Simulation summary

## TaRh₆Sb in P4/mmm, tetragonal
r²SCAN results
volume: 14.8 Å³ per atom

## YFeRu(101) in Imma, orthorhombic
r²SCAN results
work function: 3.05 eV

## MgCuZn₃ in Fm3̄m, cubic
r²SCAN results
energy of formation: -0.11 eV per atom

## Cs₅InTe₄ in P4̄2m, tetragonal
r²SCAN+rVV10 results
density: 3.98 g/cm³
cohesive energy: 2.52 eV/atom